MgMnSi(100) surface in P4/nmm, no. 129, t_film = 5.7 Å; PBEsol; mean distance to the closest neighbouring atom 2.473 Å; distance between the top and bottom atomic planes of the slab 3.905 Å; minimum atomic pair distance r_min 2.338 Å